Simulation summary

Within r2SCAN meta-GGA, GdLiO₂ in P2₁/c, #14 is found to have a largest atom-resolved magnetic moment of 6.83 μB, a magnetic polarization J of 0.00 T and a ferromagnetic stabilization energy relative to the lowest competing magnetic order of -5.2 meV per magnetic atom. ZrHfMn₂O₆ in R3, #146 was studied in r2SCAN meta-GGA, where its largest atom-resolved magnetic moment equals 4.09 μB, its magnetic polarization J equals 0.00 T and its ferromagnetic stabilization energy relative to the lowest competing magnetic order equals -45 meV per magnetic atom. Within GGA-PBE, Sc₂GdLaO₆ in Pmc2₁, #26 is found to have a largest atom-resolved magnetic moment of 6.80 μB, a magnetic polarization J of 0.00 T and a ferromagnetic stabilization energy relative to the lowest competing magnetic order of -1 meV per magnetic atom. Co₂NaKO₄ in I4̄, #82 was studied in r2SCAN meta-GGA, where its largest atom-resolved magnetic moment equals 2.60 μB, its magnetic polarization J equals 0.00 T and its ferromagnetic stabilization energy relative to the lowest competing magnetic order equals -139 meV per magnetic atom. Within r²SCAN+rVV10, W₂K₄OCl₁₀ in I4/mmm, #139 is found to have a largest atom-resolved magnetic moment of 0.76 μB, a magnetic polarization J of 0.00 T and a ferromagnetic stabilization energy relative to the lowest competing magnetic order of -8 meV per magnetic atom. Ta₃NiS₆ in Cm, #8 was studied in r²SCANh, where its largest atom-resolved magnetic moment equals 1.46 μB, its magnetic polarization J equals 0.12 T and its ferromagnetic stabilization energy relative to the lowest competing magnetic order equals -1 meV per magnetic atom. Within r2SCAN meta-GGA, Ba₂NaN in P6₃/mmc, #194 is found to have a largest atom-resolved magnetic moment of 0.01 μB, a magnetic polarization J of 0.01 T and an abs((N_↑ − N_↓)/(N_↑ + N_↓)) at E_F of 2 %. Within r²SCAN+rVV10, MnCdI₄ in Cm, #8 (remark: the magnetic order is undecided) is found to have a largest atom-resolved magnetic moment of 4.53 μB, a magnetic polarization J of 0.08 T and a ferromagnetic stabilization energy relative to the lowest competing magnetic order of -17 meV per magnetic atom. CoVTa₂B₄ in Amm2, #38 was studied in r2SCAN meta-GGA, where its largest atom-resolved magnetic moment equals 1.39 μB, its magnetic polarization J equals 0.00 T, its abs((N_↑ − N_↓)/(N_↑ + N_↓)) at E_F equals 0.0 % and its ferromagnetic stabilization energy relative to the lowest competing magnetic order equals -33 meV per magnetic atom. Within r²SCAN+rVV10, V₂RbOTe₂ in P4/mmm, #123 is found to have a largest atom-resolved magnetic moment of 1.65 μB, a magnetic polarization J of 0.00 T, an abs((N_↑ − N_↓)/(N_↑ + N_↓)) at E_F of 0.0 % and a ferromagnetic stabilization energy relative to the lowest competing magnetic order of -192 meV per magnetic atom. Within r2SCAN meta-GGA, Mn₂LiAsO₆ in R3, #146 is found to have a largest atom-resolved magnetic moment of 4.02 μB, a magnetic polarization J of 0.24 T and a ferromagnetic stabilization energy relative to the lowest competing magnetic order of -67 meV per magnetic atom. Bi₂Eu₂Ba₂O in I4/mmm, #139 was studied in r²SCAN+rVV10 (remark: the magnetic order is undecided), where its largest atom-resolved magnetic moment equals 6.69 μB, its magnetic polarization J equals 0.72 T, its abs((N_↑ − N_↓)/(N_↑ + N_↓)) at E_F equals 68 % and its ferromagnetic stabilization energy relative to the lowest competing magnetic order equals 0.0 meV per magnetic atom. Within r²SCAN+U, CoCuLiF₆ in Pc, #7 is found to have a largest atom-resolved magnetic moment of 3.05 μB, a magnetic polarization J of 0.00 T and a ferromagnetic stabilization energy relative to the lowest competing magnetic order of -19.9 meV per magnetic atom. potassium ruthenate in Pnma, #62 was studied in r2SCAN meta-GGA, where its largest atom-resolved magnetic moment equals 0.79 μB, its magnetic polarization J equals 0.00 T and its ferromagnetic stabilization energy relative to the lowest competing magnetic order equals -5 meV per magnetic atom. CoK₂As₂ in Amm2, #38 was studied in r2SCAN meta-GGA, where its largest atom-resolved magnetic moment equals 1.24 μB, its magnetic polarization J equals 0.00 T and its ferromagnetic stabilization energy relative to the lowest competing magnetic order equals -4 meV per magnetic atom. Within r2SCAN meta-GGA, Os₂RaO₆ in P4₁2₁2, #92 is found to have a largest atom-resolved magnetic moment of 1.04 μB, a magnetic polarization J of 0.00 T and a ferromagnetic stabilization energy relative to the lowest competing magnetic order of -201 meV per magnetic atom.